First-principles data

MgMnRu2 in R-3m, no. 166, biaxially strained by +1.5% in the (0001) plane by r2SCAN => density of electronic states g(E) within roughly 0.4 eV on either side of the Fermi level 1.019 states/eV per atom, max. atomic spin moment ms 3.246 μB, E_strain 6.756 meV atom⁻¹, average in-plane stress (σxx + σyy)/2 (tensile > 0) 5.022 GPa
4H-Ag in P63/mmc, no. 194, uniaxial [0001] strain of -1% by AM05 => density of electronic states g(E) within roughly 0.2 eV on either side of the Fermi level 0.278 states/eV per atom, mean Fermi velocity ⟨vF⟩ 13.51 10⁵ m/s
Zr3MoRu2Si3 in Amm2, -0.5% uniaxial strain along [001] by SCAN (remark: doubtful: the average over energy may be far from the value at the Fermi level itself, and can even change the other way) => density of electronic states g(E) within roughly 0.2 eV on either side of the Fermi level 0.322 states/eV per atom
MnRhNiAl in Pmmm, no. 47, at the lattice parameters of MnRhNiGa by HSE06 => calculated Eg 0.00 eV
La2BiAs in P4/mmm, no. 123 by r2SCAN => heat of formation -1.51 eV/atom
CaSnC2O6 in R-3, no. 148, (0001)-plane biaxial strain: +3%, cell clamped out of plane by HSE06 => calculated Eg 4.91 eV
ZrGe2 in P6222, no. 180 by r2SCAN => calculated Eg 0.00 eV [measured: ZrGe2 (oC12 (ZrSi2), Cmcm): band gap 0 eV (a metal, no gap)]
BaPb3 in R-3m, no. 166, uniaxial ε_[0001] = +2.25%, ε⊥ = 0 by PBEsol => density of electronic states g(E) within roughly 0.4 eV on either side of the Fermi level 0.509 states/eV per atom, axial stress under uniaxial loading (tensile positive) 1.492 GPa
Ga2SeTe2 in R-3m, no. 166 by r2SCAN+rVV10 (remark: doubtful: it relaxed to a cell whose proportions differ from the given one's by over 8%) => frequency of the lowest Γ-point optical mode (negative values denote imaginary frequencies) -99.96 cm-1
ordered RbO2I0.25Cl0.75 in Imm2, no. 44, uniaxial [010] strain of -1% by r2SCAN => volume 20.4 Å3/atom
Ni3Si4 in C2/m, no. 12, biaxially strained by -1.2% in the (010) plane by r2SCAN (remark: doubtful: the k-mesh, or the interpolation on it, may be too coarse) => density of electronic states g(E) within roughly 0.2 eV on either side of the Fermi level 0.310 states/eV per atom
ReWZr2S8 in P3m1 by GFN1-xTB (tight binding) (remark: doubtful: it relaxed to a cell whose proportions differ from the given one's by over 8%) => density of electronic states g(E) within roughly 0.4 eV on either side of the Fermi level 0.463 states/eV per atom